Calculations on one impact of a neutral 14.3 eV Xe atom on adsorbate-free Pt(111) (incidence angle 45° from the surface normal, impact parameters 0.92 and 1.05 Å to two top-layer Pt atoms, slab at 0 K, depth measured from the topmost host atom, positive inward) with r2SCAN molecular dynamics (remark: one trajectory, not a mean) yield a kinetic energy of the slab (at 289 fs) of 2.46 eV.
Calculations on one impact of a neutral 25 eV He atom on bare W(100) (incident along the normal, on a line that passes 0.19 Å from W 1.5 Å below the top and 0.21 Å from W 4.7 Å below the top, slab at 0 K, depths below the host's highest atom, negative above it) with r2SCAN molecular dynamics (remark: one trajectory, not a mean) yield a kinetic energy of the slab (at 66 fs) of 0.37 eV.
Calculations on one impact of a neutral 25 eV Ar atom on initially clean buckled-dimer Si(100)-p(2×2) with 13.5 F atoms added per nm² (incident along the normal, aimed at a point 0.1 Å from the middle of the widest gap between the top atoms, on a line that passes 1.44 Å from F 0.5 Å below the top and 0.89 Å from Si 3.5 Å below the top, slab at 0 K, depths below the host's highest atom, negative above it) with r2SCAN molecular dynamics (remark: one trajectory, not a mean) yield a kinetic energy of the slab (at 672.5 fs) of 4.18 eV.